Computed values

A neutral Se vacancy (site 5 of 7) in W4Se7Te [P3m1] (36-atom cell) was studied in GGA-PBE, where its theoretical widest gap near the Fermi level equals 0.544 eV and its theoretical gap between filled and empty levels equals 0.544 eV.
Within GGA-PBEsol, a neutral Zn vacancy (site 2 of 4) in Cd2Zn4Se3Te3 [P3m1] (36-atom cell) is found to have a theoretical widest gap near the Fermi level of 0.349 eV and a theoretical gap between filled and empty levels of 0.000 eV.